DFT results

hybrid DFT (HSE06) gives a neutral In vacancy in Rh2PtIn (I4/mmm) (32-atom cell) a density of states within about 0.4 eV of the Fermi level of 0.788 states/eV per atom. DFT (LDA) predicts that 9R-BaSiO3 has a computed band gap of 3.47 eV. HISS predicts that rhombohedral Ca4Zn3Sn (10-10) (R-3m, #166) (7.5 Å slab) has a work function of 3.04 eV. optB88-vdW gives a neutral O vacancy (3-fold site) in BiFeAl2O6 (R3) (40-atom cell, from the pure elements) (remark: not the ground state; doubtful: it includes the strain energy of another functional's geometry) a formation energy of 3.51 eV.